Computed values

formula	symmetry	system	theory	result
HfMnPd6	P4/mmm	lithium-on-palladium substitution (LiPd) (next to 4 Hf and 8 Pd), 1 in 24	PBEsol+DMFT	maximum long-time d-shell magnetic moment in the paramagnetic phase 4.146 μ_B; largest instantaneous d-electron local moment 4.217 μ_B
TiTa	P4/nmm	-	PBEsol+DMFT	maximum long-time d-shell magnetic moment in the paramagnetic phase 0.303 μ_B; largest instantaneous d-electron local moment 1.662 μ_B; mass enhancement factor 1.173
Ni7Cu2	P-31m	-	PBEsol+DMFT	maximum long-time d-shell magnetic moment in the paramagnetic phase 0.328 μ_B; largest instantaneous d-electron local moment 1.025 μ_B; mass enhancement factor 2.215
β-Ti3Au	-	-	PBEsol+DMFT	maximum long-time d-shell magnetic moment in the paramagnetic phase 0.194 μ_B; largest instantaneous d-electron local moment 1.666 μ_B
Cu3Co	R-3m	-	PBEsol+DMFT	maximum long-time d-shell magnetic moment in the paramagnetic phase 1.493 μ_B; largest instantaneous d-electron local moment 1.774 μ_B; mass enhancement factor 5.277
TiTa2Ge6	C222	-	PBEsol+DMFT	maximum long-time d-shell magnetic moment in the paramagnetic phase 0.089 μ_B; largest instantaneous d-electron local moment 1.629 μ_B; mass enhancement factor 1.041
TiVPt6	P4/mmm	gold-on-platinum substitution (Au_Pt) (next to 8 Pt and 4 V), 1 in 24	PBEsol+DMFT	maximum long-time d-shell magnetic moment in the paramagnetic phase 1.739 μ_B; largest instantaneous d-electron local moment 2.387 μ_B
MnSn2	I4/mcm	-	PBEsol+DMFT	maximum long-time d-shell magnetic moment in the paramagnetic phase 2.170 μ_B; largest instantaneous d-electron local moment 2.750 μ_B